Simulation summary

r2SCAN+rVV10 predicts that Mn2Be4As2Te3 (No. 119) has a volume per atom of 20.2 Å³/atom.
r2SCAN+U+rVV10 predicts that TlFeO2 (No. 46) has a volume per atom of 15.9 Å³/atom.